HSE06@PBE run on AlGaInN3 (100) [#4], film 4.9 angstroms in thickness finished: E_vac − E_VBM = 5.94 eV
HSE06@PBE run on Ga3TeSe2, sheet finished: E_vac − E_VBM = 5.84 eV
HSE06@PBE run on PtSnSSe3 [#12], isolated sheet, 1 ML (remark: doubtful) finished: E_vac − E_VBM = 5.85 eV
GGA-PBE run on ordered PbTe0.5S0.5 (110) [#123], film 9.5 angstroms in thickness finished: E_vac − E_VBM = 4.39 eV
HSE run on beta-Si3N4 [P63/m], (0001) surface, 5.8 Å film finished: E_vac − E_VBM = 7.03 eV
GGA-PBEsol run on ZnCdSSe (11-20) [#160], film 10.0 angstroms in thickness finished: E_vac − E_VBM = 5.71 eV
GGA-PBE run on boron nitride (BN) [#187], isolated sheet, thickness of 2 layers (remark: doubtful) finished: E_vac − E_VBM = 5.87 eV
HSE06@PBE run on aluminum phosphate (AlPO4) [#4], (001)-oriented surface, film 13.5 angstroms in thickness finished: E_vac − E_VBM = 9.23 eV
rev-vdW-DF2 run on BP [P63/mmc], sheet, 5 layers finished: E_vac − E_VBM = 5.33 eV
GGA-PBEsol run on diamond cubic silicon (110), 5.8 Å layer with hydrogen surface passivation finished: E_vac − E_VBM = 4.85 eV
GGA-PBEsol run on zirconium germanate (ZrGeO4) [#65], (010)-oriented surface, film 13.4 angstroms in thickness finished: E_vac − E_VBM = 7.39 eV
rev-vdW-DF2 run on chromium(III) oxychloride (CrOCl) [#59], isolated sheet, 1 ML finished: E_vac − E_VBM = 5.82 eV
WC run on rock-salt BaS [Fm-3m], (110) surface, 4.4 Å film finished: E_vac − E_VBM = 3.98 eV [experiment: BaS (cubic, Fm-3m): ionisation energy 4.9 eV (298 K, photoelectric threshold)]
PBE+D3(BJ) run on Hg3Se2Te (010) [#44], film 6.8 angstroms in thickness finished: E_vac − E_VBM = 5.08 eV
PBE+D3(BJ) run on SnPtSe4 [P2/m], sheet, 2 layers finished: E_vac − E_VBM = 5.29 eV
RPBE run on 4H-Ge [P63/mmc], (0001) surface, 6.7 Å film, hydrogen-capped finished: E_vac − E_VBM = 4.52 eV
HSE06@PBE run on lithium niobite (LiNbO2) [#194], (11-20)-oriented surface, film 7.2 angstroms in thickness finished: E_vac − E_VBM = 3.07 eV
HSE06@PBE run on CdGeI4 [Pm], sheet, 3 layers (remark: doubtful: the step to a band edge, which was taken from another method's bands, may not hold here) finished: E_vac − E_VBM = 6.29 eV
r²SCAN run on SiS2, (110) film, about 14 Å thick finished: E_vac − E_VBM = 7.06 eV
GGA-PBEsol run on WZ aluminum arsenide (10-10), film 17.4 angstroms in thickness finished: E_vac − E_VBM = 5.35 eV [experiment: AlAs (F-43m): ionisation energy 6 eV]
HSE run on ordered W0.5Mo0.5S2, substitutional vanadium on the molybdenum site in a sheet, in-plane strain εxx = εyy = +2%, 25% V finished: E_vac − E_VBM = 6.33 eV
r²SCAN run on GST124 (GeSb2Te4) [#160], isolated sheet, thickness of 2 layers (remark: doubtful) finished: E_vac − E_VBM = 5.19 eV
GGA-PBE run on Al3InP2Sb2 [Cm], (010) surface, 10.6 Å film finished: E_vac − E_VBM = 5.14 eV
GGA-PBEsol run on Ba2RbPCl2 (11-20) [#187], film 6.7 angstroms in thickness finished: E_vac − E_VBM = 2.47 eV